Calculated properties

Task: estimate the DFT-r2SCAN result for the (10-10) surface of LaPdSn in P-62m.
Answer: work function φ 2.71 eV

Task: estimate the strained cells' levels (r2SCAN, without spin-orbit coupling) result for Mg₂ZnSeS₂ in Cmc2₁, #36.
Answer: conduction-band deformation potential 4.4 eV

Task: estimate the Boltzmann equation in r2SCAN+U result for CuCr2O4 in I41/amd (remark: without scattering by spins).
Answer: κ_L,max/κ_L,min (r2SCAN+U, 300 K) 1.13, smallest principal value of the r2SCAN+U lattice thermal conductivity tensor at 300 K 6.04 W/mK and average lattice thermal conductivity at 300 K from the Boltzmann transport equation with r2SCAN+U 6.56 W/mK

Task: estimate the r2SCANh result for Sr₆CaHf(BO₃)₆ in R-3, #148.
Answer: net spin moment 0.00 Bohr magnetons per atom

Task: estimate the DFT-r2SCAN result for the (10-10) surface plane of Sc₂BiSe in P6₃/mmc, #194.
Answer: specific surface energy 0.59 J m-2

Task: estimate the DFT-r2SCAN result for Ag₂GeTe₂Se in Cmc2₁, #36.
Answer: shear elastic modulus 13 GPa and elastic modulus 36 GPa

Q: What does DFT-HSE06 give for tetragonal thallium indium telluride in I4/mcm, #140?
A: The n-type Fermi surface complexity factor N_v*K* from HSE06 is 1.9, the HSE06 electron effective mass along the lightest direction is 0.49 m_e, the HSE06 electron effective mass along the heaviest direction is 0.79 m_e, the minimum vertical separation between the two lowest conduction bands near the CBM (HSE06) is 0.85 eV, the assured N_v*K* for electrons (HSE06) is 1.7 and the assured m*_DOS,e (HSE06) is 0.57 m_e.

Task: estimate the DFT-r2SCAN result for the (-111) surface plane of CeHf₃O₈ in P1, #1 (remark: may be polar).
Answer: specific surface energy 1.28 J m-2